Calculated properties

PET-OMAD-S (machine-learned potential) run on WSiC2 (P3m1, no. 156), neutral v_C defect (next to 1 Si and 3 W), 36-atom cell, from the pure elements finished: defect formation enthalpy ΔHf = 0.0 eV